DFT results

According to r²SCAN, Zn6ZrMg (Amm2, orthorhombic) has a PDOS(EF) of zirconium 4d orbitals per eV per atom of Zr of 1.22 and a PDOS(EF) of zinc 3d orbitals per eV per atom of Zn of 0.009.